First-principles data

crystal & space group & system & functional & remark & result \\
\hline
amorphous In-Ga oxide (In:Ga = 1:5) & - & O atom (bonded to 3 Ga; 2.88 Å from the defect) at an O vacancy holding one H (charge +1; as H on metal; the missing O was bonded to 3 Ga; nearest metals Ga at 1.7 Å, Ga at 2.1 Å, Ga at 2.2 Å, Ga at 3.4 Å and Ga at 3.6 Å) & r2SCAN & such values missed their lab check; a learned potential made the glass; the structure isn't a minimum in HSE06 & quadrupole coupling C_Q of ¹⁷O 6.97 MHz; field-gradient asymmetry η 0.08 \\
C & Fd$\bar{3}$m & complex formed by boron at a substitutional site and magnesium at a substitutional site (B$_\text{C}$–Mg$_\text{C}$), charge -1, C3v symmetry, local vibrational mode: the only one, 2-fold degenerate & HSE06 at r²SCAN's lattice & - & harmonic wavenumber 1419 cm-1 \\